Computed values

ordered GaP0.25As0.5Sb0.25 (P-4m2, no. 115) was studied in PET-OMAD-S (machine-learned potential), where its E_f equals -0.26 eV per atom.
Within GFN1-xTB (tight binding), Si2CGe (P63mc, no. 186) (-2.25% biaxial strain parallel to (0001)) is found to have a cell volume per atom of 16.1 A^3/atom.
PdO2F (C2221) was studied in LDA (remark: without LO-TO splitting), where its highest phonon wavenumber at q = 0 (without LO–TO splitting) equals 1060 cm-1.
Within HSE12s, NiPdZn2As2 (P-4m2) (-1.5% uniaxial strain along [100]) is found to have a calculated energy band gap of 0.00 eV.
LaRhNiGa2 (I-4m2, no. 119) was studied in r²SCAN, where its phonon contribution to the basal-plane electrical resistivity at 300 K equals 60.68 μΩ·cm, its phonon-limited electrical resistivity ρ_c at 300 K equals 22.88 μΩ·cm, its λ equals 0.648 and its electron mean free path (EMFP) at 300 K equals 3.995 nm.
Within PET-MAD-S 1.6 (machine-learned potential), WTiSi (Pmmn, no. 59) is found to have a cell volume per atom of 15.4 A^3/atom.
Cd3HgTl4Cl4 (I-42m) (+1.2% biaxial strain in the (001) plane) was studied in PET-OMat-S (machine-learned potential), where its strain energy per atom equals 0.773 meV per atom and its mean biaxial stress (tension positive) equals 0.317 GPa.
Within AM05, In2BP3 (I-4m2, no. 119) (+3% strain applied along the [001] axis) is found to have a calculated energy band gap of 0.37 eV.
ordered Ge1.5Si1.5C (Cm, no. 8) was studied in GGA-PBEsol, where its E_f equals 0.25 eV per atom.
Within AM05, Hf2TaV3N6 (R32) is found to have a DOS within ~0.4 eV of E_F of 0.440 states/eV per atom.
Sc6Sn2N (Fm-3m) was studied in mBEEF, where its DOS within ~0.2 eV of E_F equals 1.082 states/eV per atom.
ordered CdS0.25Se0.25Te0.5 (R3m, no. 160) (+0.5% biaxial strain parallel to (0001)) was studied in HSE, where its cell volume per atom equals 31.3 A^3/atom.